DFT results

Formula  Case  Theory  Si–Cl(leaving group) distance [Å]  d(Si–O) of the new bond [Å]  ∠(new bond, bond to LG) [°]
the intermediate in the aqueous cleavage of the Si-Cl bond of SiH(SiH3)2-Cl (a cluster model of silicon after a halogen's etch) by water  3 further explicit waters, in pure water, associative path; at this point: adduct  B3LYP-D4/C-PCM  2.479  1.916  176